[Cu(NO3)3(H2O)]²⁻ in aqueous solution, tetrahedral, singlet, ligand bound by 3 O; ligand, in any protonation state: nitrate; B3LYP-D4/C-PCM with 12 explicit outer waters; mean bond length from Cu to the ligand's O 2.134 Å; mean bond length from Cu to water 2.127 Å; number of hydrogen bonds donated to the outer waters 2; number of hydrogen bonds accepted from the outer waters 8